Computed values

KNaLaTaO5 in P4/nmm, point defect Ti(Ta), sublattice concentration 1/4 by HSE06 hybrid DFT → lattice constant a 5.776 Å, lattice parameter c 8.351 Å, average distance from the dopant site to its 5 nearest neighbors 1.887 Å, relative change in mean atomic volume -0.467 %
HfAu2Al in P6_3/mmc by GGA-PBEsol → elastic tensor component C33 253.3 GPa, elastic tensor component C44 57.69 GPa, polycrystalline Poisson's ratio ν (Hill average) 0.342, isotropic aggregate VP 4.094 km s⁻¹, aggregate shear-wave velocity VS 2.009 km s⁻¹, θD from elastic constants 256.6 K
ordered Ga0.5Al1.5NAs in P3m1, point defect P(As) (next to 4 Al), sublattice concentration 1/8 by r2SCAN meta-GGA → lattice constant a 3.548 Å, lattice parameter c 11.82 Å, average distance from the dopant site to its 4 nearest neighbors 2.299 Å, relative change in mean atomic volume -0.789 %
SiTe2 in P2_1/c, 2D sheet, layer number N = 1 by r²SCAN+D3(BJ) → IP 5.34 eV
NaCa3Bi2H in Immm by r2SCAN meta-GGA → volume per atom 26.7 A^3/atom
(1 0 0) TbCo2B2 surface in I4/mmm, 3.5 Å thin film by PBEsol+DMFT (remark: not the ground state) → highest long-lived on-site d-electron moment in the paramagnetic (PM) phase 0.424 μ_B, instantaneous d-shell moment (maximum over sites) 1.482 μ_B, quasiparticle mass renormalization 1.536
V12MnAl3 in Pmmm, point defect Va(V)[0] (site 1 of 5), 32-site supercell by r2SCAN meta-GGA → density of states N(E) averaged over approximately EF ± 0.4 eV 1.133 states/eV per atom
(1 0 0) HfRuSi surface in Pnma, 12.7 Å thin film by r2SCAN meta-GGA → mean NN distance 2.525 Å, vertical distance between the film's topmost and bottommost nuclei 12.45 Å, minimum distance between any two atoms 2.374 Å
AgZn4 in C2/m by r2SCAN meta-GGA → density of states N(E) averaged over approximately EF ± 0.2 eV 0.262 states/eV per atom
(1 0 0) Sr4PbS5 surface in I4/mmm, 8.4 Å thin film by GGA-PBEsol → conduction band minimum below the vacuum level 2.59 eV
(1 1 0) WFe2Al surface in P4/mmm, 12.1 Å thin film by BLYP (remark: doubtful: it includes the strain energy of another functional's geometry) → surface energy per unit area 1.79 J m-2
ordered BiI2.5Br0.5 in P1 by PBEsol+D3 (remark: doubtful: it includes the strain energy of another functional's geometry) → formation enthalpy -0.84 eV atom⁻¹
(1 0 0) WMnNi2 surface in I4/mmm, 3.5 Å thin film by PBEsol+DMFT → highest long-lived on-site d-electron moment in the paramagnetic (PM) phase 3.559 μ_B, instantaneous d-shell moment (maximum over sites) 3.723 μ_B
Nb2SnPb3 in Fdd2 by HSE06 hybrid DFT → volume per atom 23.5 A^3/atom
ordered Mg0.4Cd0.2Zn0.4Te in I-4m2 by GGA-PBEsol → reciprocal of the direction-averaged inverse hole effective mass 0.280 m₀, Voigt–Reuss–Hill shear modulus 15.73 GPa, Young's modulus E in the Hill approximation 41.98 GPa, elastic tensor component C11 68.09 GPa, elastic tensor component C12 22.36 GPa
ordered PbS0.4Te0.6 in C2/m, point defect Se(Te) (site 1 of 2), sublattice concentration 1/9 by GGA-PBEsol → substitution energy E_sub -0.31 eV